First-principles data

r²SCAN predicts that Rh9Sb3Si2Y3 (P-62m) has a mean Bader basin volume (Y) of 13.9 Å³, a mean Bader basin volume (Rh) of 18.6 Å³, a mean Bader basin volume (Si) of 11.4 Å³ and a mean Bader basin volume (Sb) of 18.9 Å³.
r²SCAN gives Ca2Ge3LiPt4 (P-4m2) a permittivity at 633 nm (ε1) of -6.8 and a permittivity at 633 nm (ε2) of 12.
r²SCAN gives BaO8Si3Zn (P-1) a r2SCAN gap without the coupling of 4.80 eV.
r²SCAN gives SnYbZn (P63mc) a reflectance (450 nm) of 62 %, a reflectance (550 nm) of 60 %, a reflectance (633 nm) of 48 % and a reflectance (650 nm) of 47 %.
r²SCAN predicts that F4La2Se (R-3m) has a gap slope with pressure of 48.5 meV/GPa, a theoretical gap slope with log volume of -4.75 eV, a theoretical least direct gap slope with log volume of -4.75 eV and a hydrostatic bulk modulus of 97.9 GPa.
r²SCAN predicts that Al2LaPt2 (I4/mmm) has an electrons per atom (filled shells, La 5d) of 2.0, a band centre from the Fermi level (filled shells, La 5d) of -2.74 eV, an electrons per atom (filled shells, La 4f) of 0.2, a band centre from the Fermi level (filled shells, La 4f) of -2.11 eV, an electrons per atom (filled shells, Pt 5d) of 9.0 and a band centre from the Fermi level (filled shells, Pt 5d) of -3.88 eV.
r²SCAN gives Au5Zn2 (C2/c) a reflectance (450 nm) of 58 %, a reflectance (550 nm) of 81 %, a reflectance (633 nm) of 86 % and a reflectance (650 nm) of 86 %.
r²SCAN predicts that ClLa6N3S4 (Pnma) has a volume of 23.8 Å³/atom.
r2SCAN + SOC gives Co4HfSn (F-43m) a spin magnetisation of 0.85 T.
r²SCAN gives CaO9P3 (C2221) a mean Bader basin volume (Ca) of 11.9 Å³, a mean Bader basin volume (P) of 2.9 Å³ and a mean Bader basin volume (O) of 16.5 Å³.
r²SCAN gives ordered Ta1.5Nb1.5Ru (Immm) a states at the Fermi level of 0.42 per eV per atom.
r²SCAN gives GdHS2 (P21/m) an electrons per atom (filled shells, Gd 5d) of 1.7, an electrons per atom (filled shells, Gd 4f) of 7.1, a band centre from the valence band top (filled shells, Gd 4f) of -4.10 eV, an electrons per atom (filled shells, H 1s) of 0.5, a band centre from the valence band top (filled shells, H 1s) of -4.99 eV and an electrons per atom (filled shells, S 3p) of 4.7.
r2SCAN+rVV10 predicts that La2Ni2I (P-6m2) has a states at the Fermi level of 0.87 per eV per atom.
r²SCAN gives CuLaO6SbSr (Pc) an elastic constant (C46) of 0.4 GPa.
r²SCAN predicts that LiYCl4 (I41/a) has a distance to the next valence band of 0.00 eV.
r2SCAN+rVV10 shifted to the HSE06 gap gives GaNaP2Se6 (P-31c) a refractive index at 589 nm (across c) of 3.19 and a refractive index at 589 nm (along c) of 2.60.
r²SCAN gives Fe5Ir2Rh (I4/mmm) a states at the Fermi level of 0.29 per eV per atom.
r2SCAN+rVV10 predicts that alpha-bismuth monoiodide (C2/m) has an energy of formation of -0.33 eV/atom.
r²SCAN predicts that GeIrY2 (P21/m) has a plasma frequency of 2.84 eV, a rms Fermi velocity of 3.16 ×10⁵ m/s, a resistivity times mean free path of 21.1 ×10⁻¹⁶ Ω m², a lowest plasma frequency of 2.18 eV, a highest plasma frequency of 3.38 eV and a resistivity times mean free path along best axis of 15.3 ×10⁻¹⁶ Ω m².
HSE gives Sr5(BO3)3Br (C2221) a theoretical least direct gap of 5.75 eV and a theoretical band gap with spin-orbit coupling of 5.63 eV.
r2SCAN shifted to the HSE06 gap predicts that CaZr2F10 (C2/c) has an onset of direct absorption at 1 per μm of 8.63 eV, a theoretical onset above band gap of 0.43 eV, an onset of direct absorption at 10 per μm of 8.98 eV, a direct absorption at 589 nm of 0.00 per μm and an efficiency of an ideal solar cell 0.5 μm thick by direct absorption of 0.0 %.
r²SCAN gives La2Pd6Si (P-3m1) a permittivity at 633 nm (ε1) of 5.8 and a permittivity at 633 nm (ε2) of 20.
r²SCAN predicts that ordered SrAgAs0.5P0.5 (P-6m2) has an elastic constant (C11) of 136 GPa, an elastic constant (C12) of 48.5 GPa, an elastic constant (C13) of 26.7 GPa, an elastic constant (C33) of 77.1 GPa and an elastic constant (C44) of 31.4 GPa.
r²SCAN predicts that Ag3BiO4 (P-43n) has an elastic constant (C11) of 152 GPa, an elastic constant (C12) of 96.7 GPa and an elastic constant (C44) of 4.9 GPa.
r2SCAN+U predicts that Cd2Mn2O7 (P-1) has a nearest neighbours (Mn–O) of 1.66 Å and a nearest neighbours (Cd–O) of 2.22 Å.
r²SCAN predicts that AsC2Y4 (Cmcm) has a band centre from the Fermi level (filled shells, As 4p) of -2.94 eV.
r2SCAN+rVV10 predicts that C12H10CdCl2N6S2 (P2/c) has an electrons per atom (filled shells, H 1s) of 0.6, a band centre from the valence band top (filled shells, H 1s) of -7.09 eV, an electrons per atom (filled shells, S 3p) of 4.3, a band centre from the valence band top (filled shells, S 3p) of -1.71 eV, an electrons per atom (filled shells, Cl 3p) of 5.7 and a band centre from the valence band top (filled shells, Cl 3p) of -2.24 eV.
r²SCAN predicts that F6KRe (R-3m) has a nearest neighbours (Re–F) of 1.89 Å and a nearest neighbours (K–F) of 2.84 Å.
r²SCAN predicts that ErCuS2 (Pnma) has a bulk modulus of 81 GPa.
r2SCAN+U+rVV10 predicts that Br4Cu2Mn (I-42m) has a hole mass (in the ab plane) of 1.7 m_e and a hole mass (along c) of 2.8 m_e.
r2SCAN+rVV10 predicts that Bi4Eu3Li4 (Immm) has a nearest neighbours (Li–Bi) of 2.86 Å, a nearest neighbours (Eu–Bi) of 3.27 Å and a nearest neighbours (Li–Eu) of 3.43 Å.
r²SCAN predicts that Co3Gd2Ge5 (C2/c) has a states at the Fermi level per eV per atom of its element (Gd 5d) of 0.31, a states at the Fermi level per eV per atom of its element (Gd 4f) of 0.026, a states at the Fermi level per eV per atom of its element (Co 3d) of 0.52, a states at the Fermi level per eV per atom of its element (Ge 4s) of 0.015 and a states at the Fermi level per eV per atom of its element (Ge 4p) of 0.15.